First-principles data

Formula  Space group  System  Functional  Remark  Result
AlCa2Pd3  No. 166  -  HSE06  -  elastic constant C33 163.7 GPa; elastic constant C44 19.83 GPa; Poisson's ratio (Hill) 0.326; polycrystalline longitudinal sound velocity 4.610 km s⁻¹; polycrystalline shear wave velocity 2.343 km s⁻¹; Debye temperature (elastic) 292.4 K
InGaMgO4  Imma  -  LDA  -  harmonic mean of the directional hole effective masses 1.306 m₀
FePt2Ni2  C2/m  -  HISS  -  magnetization M 1.11 μ_B/atom
AlGe2LaRu2  No. 99  -  r²SCAN  -  calculated density 7.196 g/cc; mean nearest-neighbour (NN) spacing 2.579 Å; unit cell dimension a 4.295 Å; unit cell dimension c 6.422 Å; average distance from the Al site to its 10 nearest neighbors 2.911 Å
Ir2MoZr3  No. 65  keeping the Ti3MoIr2 lattice  r²SCAN  without LO-TO splitting  ω_max(Γ) 305 1/cm
HgZnSSe  R3m  -0.5% biaxial strain in the (0001) plane  r²SCANh  -  V/N 24.0 A^3/atom
CdSeTe3Zn3  No. 38  -  LDA  -  V/N 27.4 A^3/atom
Cu3Li  No. 221  +3.6% [110]/[001] shear strain  rev-vdW-DF2  without LO-TO splitting  ω_max(Γ) 434 1/cm
S2Sn  No. 166  -0.8% (0001) biaxial strain  HSE06+D3(BJ)  -  V/N 21.6 A^3/atom
Cu2NiW  No. 123  keeping the WRu2Ni lattice  PET-OMat-S (machine-learned potential)  -  lowest optical phonon frequency at Γ (imaginary shown as negative) -68.16 1/cm
Al4GaInN3P3  No. 8  -  PET-MAD-S 1.6 (machine-learned potential)  -  B_0 119 GPa
SmIr2Sn2  I4/mmm  -  PBEsol  -  calculated density 12.03 g/cc; mean nearest-neighbour (NN) spacing 2.749 Å; unit cell dimension a 4.337 Å; unit cell dimension c 11.34 Å; average distance from the Sn site to its 5 nearest neighbors 2.640 Å